First-principles data

PaNa<sub>3</sub>Ge<sub>2</sub>S<sub>6</sub> [C2/m] by r2SCAN => formation energy -1.19 eV per atom
PtNi<sub>2</sub>F<sub>8</sub> [C2/m] by r2SCAN+U => largest spin moment within a sphere 1.73 μB
Sn<sub>2</sub>Al<sub>3</sub>AuLa<sub>3</sub> [P-62m] by r2SCAN => width of hyperbolic range 0.00 eV, mean interband ε2 from 800 to 2500 nm 29
In<sub>2</sub>Ag<sub>2</sub>Mg<sub>2</sub>Ba [R-3m] by r2SCAN => electrons per atom (filled shells, In 5p) 3.1, band centre from the Fermi level (filled shells, In 5p) -1.68 eV
Bi<sub>3</sub>Rb<sub>4</sub>SbSe<sub>8</sub> [R-3m] by r2SCAN+rVV10 => field gradient Vzz (Bi) 1.50 ×10²¹ V/m², field gradient's asymmetry (Bi) 0.32, quadrupole coupling size (Bi) 15.3 MHz, highest NQR line (Bi) 2.53 MHz, field gradient Vzz (Sb) 0.60 ×10²¹ V/m², field gradient's asymmetry (Sb) 0.00
NaMgHSe [R-3m] by r2SCAN => formation energy -0.93 eV per atom
SrCaGe2O6 [C2/c] by r2SCAN => volume 14.3 Å³ per atom
AuFeY<sub>2</sub> [P4/mmm] by r2SCAN => largest spin moment within a sphere 2.75 μB
ordered Mg<sub>4</sub>In<sub>2.5</sub>Ga<sub>0.5</sub> [I-4] by r2SCAN => volume 23.3 Å³ per atom
C<sub>6</sub>H<sub>18</sub>N<sub>2</sub>O<sub>6</sub>P<sub>2</sub> [P2<sub>1</sub>/c] by r2SCAN+rVV10 => electron density of states mass 1.0 m_e, effective density of conduction states at 300 K 2.6e+19 per cm³, distance to the next conduction band 0.42 eV, hole mass 10 m_e, hole density of states mass 11 m_e, effective density of valence states at 300 K 9e+20 per cm³
Cr<sub>2</sub>AgO<sub>6</sub> [P-1] by r2SCAN+U shifted to the HSE06 gap => refractive index at long wavelengths 2.40, electronic permittivity 5.76, refractive index at 589 nm 2.80, birefringence at long wavelengths 0.380, birefringence at 589 nm 0.679, onset of direct absorption at 1 per μm 1.93 eV
AlWGe [I4mm] by r2SCAN => formation energy -0.01 eV per atom
Sc<sub>2</sub>As [P-62m] by r2SCAN => states at the Fermi level per eV per atom of its element (Sc 3d) 0.64, states at the Fermi level per eV per atom of its element (As 4s) 0.004, states at the Fermi level per eV per atom of its element (As 4p) 0.041
Sc4C2SbS [P-6m2], 121Sb Mössbauer spectrum by r2SCAN => isomer shift against InSb (Sb) -0.64 mm/s, quadrupole coupling (Sb) 15.42 mm/s, field gradient Vzz (Sb) -35.2 ×10²¹ V/m², field gradient's asymmetry (Sb) 0.00
SnCuFeTi [F-43m] by r2SCAN => states at the Fermi level per eV per atom of its element (Ti 3d) 0.74, states at the Fermi level per eV per atom of its element (Fe 3d) 0.39, states at the Fermi level per eV per atom of its element (Cu 3d) 0.10, states at the Fermi level per eV per atom of its element (Sn 5s) 0.005, states at the Fermi level per eV per atom of its element (Sn 5p) 0.14
Y5Zn2Sn [I4/mcm] by r2SCAN => permittivity at 633 nm (ε1) -4.1, permittivity at 633 nm (ε2) 11